Task: estimate the rMS-RPBEl result for CdSe3SnZn (space group P3m1, trigonal).
Answer: mean density of states in a window of roughly ±0.2 eV centred on EF 0.113 states/eV per atom